Computed values

According to PBEsol, Zr substituting for Fe (4-fold site) in Fe3O4 [Fd-3m] (4.17% Zr) (remark: doubtful: the cells may be in different spin or electronic states, so their differences needn't come from the stated change) has a lattice parameter a of 8.381 Å, a doped-site bond distance d_avg, averaged over the 4 nearest neighbours of 1.972 Å and a relative change in mean atomic volume of 13.02 %.
At the PBEsol level, W substituting for Fe in L12 FePd3 [Pm-3m] (1 in 8) shows a DOS within ~0.4 eV of E_F of 1.033 states/eV per atom, a spin polarization near the Fermi level of -45.52 %, a net magnetic moment of the simulation cell (spin only) of 30.66 μB and a largest single-site spin moment (m_max) of 3.399 μB.
According to optB88-vdW, P on the Se site in ordered Mg0.25Zn0.75Se [P-43m] (1/16 substitution) (remark: doubtful: it includes the strain energy of another functional's geometry) has a substitution energy E_sub of 2.23 eV.
At the PBEsol level, the neutral Ni vacancy in NbNi2Si4Ti [P4mm] (32-atom host supercell) shows a DOS within ~0.4 eV of E_F of 0.587 states/eV per atom, a spin polarization near the Fermi level of -0.40 %, a net magnetic moment of the simulation cell (spin only) of 0.389 μB and a largest single-site spin moment (m_max) of 0.073 μB.
According to vdW-DF, a (110) film of MgPd2Cu (about 11 Å thick, with Au for the outermost Cu) has a DOS within ~0.2 eV of E_F of 0.238 states/eV per atom.
At the r²SCAN level, In substituting for Ni in Ni [Fm-3m] (1 in 27) shows a DOS within ~0.4 eV of E_F of 1.204 states/eV per atom, a spin polarization near the Fermi level of -71.41 %, a net magnetic moment of the simulation cell (spin only) of 16.19 μB and a largest single-site spin moment (m_max) of 0.719 μB.
According to SG4, a (100) slab of HfMoZr [I4mm] (8.4-Å-thick slab) has a DOS within ~0.2 eV of E_F of 1.362 states/eV per atom.
According to optB88-vdW, a (010) slab of LaN2OTa [Pmc21] (11.3-Å-thick slab) (remark: doubtful: it includes the strain energy of another functional's geometry) has an E_surf of 1.89 J m-2.
At the r²SCAN level, a neutral Pd-on-Pt antisite in CuFePdPt [I-4m2] (32-atom cell, μ_i = μ_i(pure element)) shows a ΔE_f of 0.35 eV.
At the HSE06 level, Sn substituting for Sb (site 2 of 4) in In4AlAsSb4 [Imm2] (1 in 12) shows a calculated largest spacing between adjacent energy levels near the Fermi level of 0.312 eV and a calculated electronic gap between occupied and empty levels of 0.000 eV.
At the r²SCAN level, BaCo2P4 [I4/mmm] shows a lattice parameter a of 6.592 Å and a lattice parameter c of 5.518 Å.
At the AM05 level, InNi3 [P63/mmc] shows a DOS within ~0.4 eV of E_F of 1.226 states/eV per atom, a spin polarization near the Fermi level of -18.88 % and a largest single-site spin moment (m_max) of 0.167 μB.
According to HSE06, a (010) slab of Pb3S4Sn [P21/m] (8.3-Å-thick slab) has a calculated smallest direct gap of 2.074 eV.
According to HSE06, a (11-20) slab of Cl6Cr2In [P-31m] (12.4-Å-thick slab) has a calculated energy band gap of 1.47 eV.
Experiment gives undoped O3SnSr (perovskite, Pnma) an optical gap of 4.06 eV. According to HSE06, Ag on the Sr site in orthorhombic perovskite O3SnSr [Pnma] (1/8 substitution) has a calculated largest spacing between adjacent energy levels near the Fermi level of 1.965 eV, a calculated electronic gap between occupied and empty levels of 1.329 eV, a net magnetic moment of the simulation cell (spin only) of 1 μB and a largest single-site spin moment (m_max) of 0.409 μB.
According to PBEsol, Mn on the Co site (3-fold site) in AgAl4Co2 [R3m] (1/8 substitution) (remark: doubtful) has a net magnetic moment of the simulation cell (spin only) of 5.723 μB.